Simulation summary

Crystal	Space group	Case	Method	Work function Φ [eV]
magnesium scandium nitride Mg2Sc6N	Fm-3m, no. 225	(111) surface plane, slab thickness = 20.9 Å	HSE06 hybrid DFT	4.02